DFT results

When Al6CoGe2 (P-62m) is calculated with r²SCAN, the plasma frequency is 4.90 eV, the rms Fermi velocity is 9.25 ×10⁵ m/s, the resistivity times mean free path is 19.4 ×10⁻¹⁶ Ω m², the lowest plasma frequency is 3.79 eV, the highest plasma frequency is 6.60 eV and the resistivity times mean free path along best axis is 11.2 ×10⁻¹⁶ Ω m².
We ran r²SCAN on BiTi3 (Cmcm) and found that its plasma frequency is 1.95 eV, its rms Fermi velocity is 2.01 ×10⁵ m/s, its resistivity times mean free path is 27.8 ×10⁻¹⁶ Ω m², its lowest plasma frequency is 1.70 eV, its highest plasma frequency is 2.31 eV and its resistivity times mean free path along best axis is 20.0 ×10⁻¹⁶ Ω m².